rev-vdW-DF2 run on Mo(CO)6 on Si-terminated tetragonal MoSi2(112) with 4.8 CH3 nm⁻² preadsorbed, surface cell area 1.65 nm² finished: Mo-C bond length of the adsorbed species = 2.06 Å, C-O bond length of the adsorbed species = 1.15 Å